DFT results

Q: What does r2SCAN+rVV10 give for the Wulff shape of hexagonal (P-3m1) La2O3 (with water at a chemical potential of -1.5 eV from a free molecule's energy at 0 K, built from the faces (0001), (01-11), (10-10), (10-11), (11-20)) (remark: not checked against measurements)?
A: The area share of the (0001) faces is 13 %, the area share of the (10-10) faces is 0.0 %, the area share of the (01-11) faces is 62 %, the area share of the (10-11) faces is 24 % and the area share of the (11-20) faces is 1.0 %.